First-principles data

ordered RePtSe$_{2.5}$Te$_{1.5}$ (P3m1) by rMS-RPBEl -> N(E) within ~0.4 eV of E$_{F}$ 0.530 states/eV per atom, spin polarisation in the vicinity of the Fermi level 10.22 %
Ni8AuAgSn2 (P3m1) by DFT-PBEsol -> N(E) within ~0.4 eV of E$_{F}$ 1.085 states/eV per atom
Sr$_{4}$Au$_{2}$O (strontium gold oxide) (P2$_{1}$/m), cell parameters taken from Ba$_{4}$Au$_{2}$O by DFT-PBEsol -> N(E) within ~0.4 eV of E$_{F}$ 0.502 states/eV per atom
Ti-Ir-Ru compound Ti$_{2}$Ir$_{3}$Ru$_{3}$ (P$\bar{3}$m1) by DFT-HSE06 -> N(E) within ~0.4 eV of E$_{F}$ 0.615 states/eV per atom, G$_{VRH}$ 131.4 GPa, Hill Young's modulus E$_{H}$ 343.0 GPa, elastic constant C$_{11}$ 503.5 GPa, elastic constant C$_{12}$ 217.4 GPa, elastic constant C$_{13}$ 173.4 GPa